Ga3BP3As (Amm2) was studied in DFT-r2SCAN, where its lowest q = 0 optical phonon frequency ν_opt (minus sign if imaginary) equals 85.55 1/cm.
Within DFT-PBEsol, Mg4Te3O (P-43m, cubic) is found to have a lowest q = 0 optical phonon frequency ν_opt (minus sign if imaginary) of 47.09 1/cm.
BaRh2In (R-3m, rhombohedral) was studied in PET-OMAD-S (machine-learned potential), where its lowest q = 0 optical phonon frequency ν_opt (minus sign if imaginary) equals 50.19 1/cm.
Within DFT-PBEsol, WRh3 (I4/mmm, tetragonal) (at p = 5 GPa) is found to have a lowest q = 0 optical phonon frequency ν_opt (minus sign if imaginary) of 132.8 1/cm.
Within PET-OMAD-S (machine-learned potential), PtAg3 (Pm-3m, cubic) is found to have a lowest q = 0 optical phonon frequency ν_opt (minus sign if imaginary) of 113.2 1/cm.
LaAuSn (P6_3mc, hexagonal) (ε_biax = -1% in the (0001) plane) was studied in DFT-r2SCAN, where its lowest q = 0 optical phonon frequency ν_opt (minus sign if imaginary) equals 51.05 1/cm.
CaIn2Se4 (I422, tetragonal) was studied in DFT (LDA), where its lowest q = 0 optical phonon frequency ν_opt (minus sign if imaginary) equals 45.54 1/cm.
Within MACE-MPA-0 (machine-learned potential), Al2BiSbO8 (Immm, orthorhombic) is found to have a lowest q = 0 optical phonon frequency ν_opt (minus sign if imaginary) of 82.45 1/cm.
VO2(R) (at p = 10 GPa) was studied in HSE12s, where its lowest q = 0 optical phonon frequency ν_opt (minus sign if imaginary) equals -51.19 1/cm.
Within DFT-HSE06, α-Ti (P63/mmc) is found to have a lowest q = 0 optical phonon frequency ν_opt (minus sign if imaginary) of 59.93 1/cm.
Within DFT-HSE06, ZrIr2Ga (I4/mmm, tetragonal) is found to have a lowest q = 0 optical phonon frequency ν_opt (minus sign if imaginary) of 126.8 1/cm.
Cd4S3Te (Cm, monoclinic) was studied in Stillinger-Weber (force field), where its lowest q = 0 optical phonon frequency ν_opt (minus sign if imaginary) equals 74.40 1/cm.
Cs2SbOCl5 (I4mm, tetragonal) was studied in DFT-PBEsol, where its lowest q = 0 optical phonon frequency ν_opt (minus sign if imaginary) equals -26.59 1/cm, its mean electronic dielectric constant ε∞ equals 3.065 and its n_avg (long-wavelength limit, mean over directions) equals 1.751.
Within DFT-PBEsol, NaSrZnBi (F-43m, cubic) (at the lattice parameters of NaSrHgBi) is found to have a lowest q = 0 optical phonon frequency ν_opt (minus sign if imaginary) of 52.14 1/cm.
BaMgAu2Sn (I-4m2) was studied in HISS, where its lowest q = 0 optical phonon frequency ν_opt (minus sign if imaginary) equals 57.22 1/cm.
Ge8Si7C (R3m, rhombohedral) was studied in DFT-PBEsol, where its lowest q = 0 optical phonon frequency ν_opt (minus sign if imaginary) equals 40.47 1/cm.
Sn3GeS2Se6 (P3m1, trigonal) (+2.4% strain along the [1-100] axis, no transverse cell relaxation) was studied in rVV10, where its lowest q = 0 optical phonon frequency ν_opt (minus sign if imaginary) equals 14.55 1/cm.
In2GaAlAs4 (P-4m2, tetragonal) was studied in DFT-PBEsol, where its lowest q = 0 optical phonon frequency ν_opt (minus sign if imaginary) equals 48.77 1/cm, its κl,avg (300 K) equals 15.93 W/m·K, its κL perpendicular to c at room temperature equals 17.41 W/m·K, its c-axis component of the lattice thermal conductivity tensor at room temperature equals 12.98 W/m·K and its average κL at room temperature (isotopically pure) equals 15.98 W/m·K.
Sr2LaTaO6 (R-3, rhombohedral) was studied in MACE-MPA-0 (machine-learned potential), where its lowest q = 0 optical phonon frequency ν_opt (minus sign if imaginary) equals 72.59 1/cm.
Within MACE-MPA-0 (machine-learned potential), La3CaAu (Pm-3m, cubic) is found to have a lowest q = 0 optical phonon frequency ν_opt (minus sign if imaginary) of 20.23 1/cm.
Ti2Sn3S10 (P-3m1, trigonal) was studied in rVV10, where its lowest q = 0 optical phonon frequency ν_opt (minus sign if imaginary) equals -75.45 1/cm.
SnSi6C (P3m1) was studied in DFT-PBEsol, where its lowest q = 0 optical phonon frequency ν_opt (minus sign if imaginary) equals 48.05 1/cm.
Within DFT-HSE06, CsRb2NbSe3Te (Cm, monoclinic) (+3% [010] uniaxial strain) is found to have a lowest q = 0 optical phonon frequency ν_opt (minus sign if imaginary) of 22.45 1/cm.
Within GFN1-xTB (tight binding), Si (Ia-3, cubic) (at p = 2 GPa) is found to have a lowest q = 0 optical phonon frequency ν_opt (minus sign if imaginary) of 137.7 1/cm.